Calculated properties

Task: estimate the r²SCAN result for CdSiBi2 (I-42d).
Answer: lowest optical phonon frequency at Γ (imaginary shown as negative) 17.31 cm-1

Q: What does GGA-PBEsol give for ZnHOF (R3m) (started as R3m)?
A: The lowest optical phonon frequency at Γ (imaginary shown as negative) is 148.8 cm-1, the mean high-frequency relative permittivity is 2.804, the long-wavelength refractive index n∞ averaged over polarisation directions is 1.675 and the linear birefringence (e-ray index minus o-ray index) is -0.069.